First-principles data

| formula | space group | functional | result |
|---|---|---|---|
| Nb₄S₇Te | P3m1 | rVV10 | bulk modulus 41 GPa |
| AuPd | Pmma | PET-OMAD-S (machine-learned potential) | volume 15.7 Å³ per atom |